Calculated properties

| Formula | Space group | Method | Remark | Formation energy from the elements [eV/atom] | observed |
|---|---|---|---|---|---|
| PbSn4HgSe6 | P2/m | HSE06 | doubtful: it includes the strain energy of another functional's geometry | -0.4 | - |
| Co5Ir | P4/mmm | OFR2 | - | 0.1 | - |
| Ba2GaNbO6 | Fm-3m | vdW-DF-C09 | - | -3.1 | - |
| CaGa | Pnma | r2SCAN | - | -0.5 | - |
| Sc2NiAlO6 | R3 | PBEsol | - | -2.7 | - |
| Zr3VSi4C8 | P1 | r2SCAN | doubtful: it includes the strain energy of another functional's geometry | -0.1 | - |
| La4GaSnGe4 | P4/m | r2SCAN | - | -0.9 | - |
| InAl5As3Sb3 | P3m1 | MACE-MPA-0 (machine-learned potential) | - | -0.3 | - |
| Na2TlPSe4 | I-42m | HSE06 | - | -0.7 | - |
| BaCdH4F8 | F222 | PBEsol | - | -2.3 | - |
| SbAgSe2 | R-3m | WC | doubtful: it includes the strain energy of another functional's geometry | -0.2 | SbAgSe2 (Fm-3m): formation enthalpy = -91 kJ/mol (298 K, EMF) |
| Ta6MoCo5 | Immm | PBEsol | not the ground state | -0.1 | - |
| Zr2TiNbSi4 | Pm | MACE-MPA-0 (machine-learned potential) | - | -0.8 | - |
| Au2GaAsSe4 | I-4 | PET-OMat-S+D3(BJ) (machine-learned potential) | - | 0.0 | - |
| cubic perovskite PbSnO3 | - | MACE-MPA-0 (machine-learned potential) | - | -1.5 | - |
| Fe4InGaN2 | P-6m2 | LDA | doubtful | -0.3 | - |
| C18H12N2S2 | P-1 | LDA | doubtful: it includes the strain energy of another functional's geometry | 0.0 | - |
| VGaF3 | Pm-3m | PBEsol | - | -2.0 | - |
| ScCoGa5 | P4/mmm | r2SCAN+rVV10 | - | -0.5 | - |
| Sn2ZnS3 | I4/mmm | r2SCAN+rVV10 | - | -0.6 | - |
| monoclinic BaBiO3 | C2/m | LDA | doubtful: it includes the strain energy of another functional's geometry | -2.1 | - |
| Y12AlSn3 | P4/mmm | optB88-vdW | doubtful: it includes the strain energy of another functional's geometry | -0.4 | - |
| Eu2NiCuAs2 | P-6m2 | r2SCAN | - | -1.0 | - |
| CrRh | Amm2 | r2SCAN | - | 0.1 | - |
| CaGe3Te4 | Pm | r2SCAN-L | - | -0.5 | - |
| Au2LiSb | P4/mmm | LDA | doubtful: it relaxed to a cell whose proportions differ from the given one's by over 8% | -0.2 | - |
| In3Ga2As3Sb2 | Imm2 | AM05 | doubtful: it includes the strain energy of another functional's geometry | -0.2 | - |
| Pt2MoS6 | C2/m | HSE06 | doubtful: it includes the strain energy of another functional's geometry | -0.4 | - |
| CuHgInTe3 | Cm | LDA | - | -0.2 | - |
| LiCa5Ag5Sn | Imm2 | MACE-MPA-0 (machine-learned potential) | - | -0.4 | - |
| Cu3CdHfO6 | R3m | PBEsol | - | -1.1 | - |
| Ca4Zr3O10 | I4/mmm | SCAN+rVV10 | doubtful: it includes the strain energy of another functional's geometry | -3.5 | - |